Simulation summary

Within DFT (PBEsol), a (0 1 0) slab of orthorhombic Cd2SnO4 (10.0 Å thick) is found to have an electron affinity χ of 5.3 eV.